According to PBEsol, a magnesium-for-titanium substitution (site 2 of 2) in C4TaTi4V3 (space group R3m, No. 160) (1 in 8) has a density of states N(E) averaged over approximately E_F ± 0.4 eV of 0.738 states/eV per atom.
At the TASK level, a neutral O interstitial in Ta4Nb4CN3 (space group P3m1) (48-atom cell) shows a density of states N(E) averaged over approximately E_F ± 0.4 eV of 0.381 states/eV per atom.